Simulation summary

With GFN1-xTB (tight binding), we obtain for B3 aluminum monophosphide (ε_biax = -1% in the (001) plane) a total energy per atom referenced to zero strain of 1.397 meV/atom and an average in-plane stress (σ_xx + σ_yy)/2 (tensile > 0) of -1.060 GPa.